EtOH adsorbed on Si(100)-(2×1), with one F on each dimer atom (molecular adsorbate, areal density 0.85 nm⁻²) was studied in r2SCAN+rVV10, where its minimum nonbonded O(ads)···Si(surf) distance equals 2.99 Å, its maximum adsorption-induced C–O bond length change equals 0.020 Å and its maximum adsorption-induced C–H bond length change equals -0.010 Å.